With PET-MAD-S 1.6 (machine-learned potential), we obtain for HfTiIr2Si4 (space group Pm) an enthalpy of formation of -0.52 eV atom⁻¹. With DFT (PBEsol), we obtain for rhombohedral Ni$_2$AsI (space group R3m) an enthalpy of formation of 0.07 eV atom⁻¹.